DFT results

Formula & Symmetry & Case & Functional & Isomer shift against Ru metal (Ru) [mm/s] & Quadrupole coupling (Ru) [mm/s] & Field gradient Vzz (Ru) [×10²¹ V/m²] & Field gradient's asymmetry (Ru) \\
\hline
RuPtGaAl intermetallic & Pmmm, no. 47 & Ru-99 Mossbauer data & r²SCAN & -0.64 & 0.22 & 2.84 & 0.07 \\
Ca2RuGa6 & P-3m1 & 99Ru Mössbauer spectrum & r²SCAN & -0.40 & -0.12 & -1.49 & 0.00 \\
VRuIr$_{6}$ intermetallic & P4/mmm, no. 123 & Ru-99 Mossbauer data & r²SCAN & -0.19 & 0.14 & 1.84 & 0.00 \\
scandium nickel ruthenium phosphide (ScNiRuP$_{2}$) & I$\bar{4}$m2, no. 119 & Ru-99 Mossbauer data & r²SCAN & -0.42 & -0.03 & -0.44 & 0.00 \\
TaNbRuRh intermetallic & I$\bar{4}$m2, no. 119 & Ru-99 Mossbauer data & r²SCAN & 0.06 & 0.20 & 2.61 & 0.00 \\
Zr$_{4}$V$_{4}$Ni$_{3}$Ru intermetallic & Amm2, no. 38 & Ru-99 Mossbauer data & r²SCAN & 0.32 & -0.38 & -4.88 & 0.88 \\
yttrium nickel ruthenium boride (YNiRuB$_{2}$) & I$\bar{4}$m2, no. 119 & Ru-99 Mossbauer data & r²SCAN & 0.04 & 0.52 & 6.72 & 0.00 \\
Sc$_{5}$Ni$_{4}$Ru intermetallic & P4/mmm, no. 123 & Ru-99 Mossbauer data & r²SCAN & -0.02 & 0.40 & 5.21 & 0.00 \\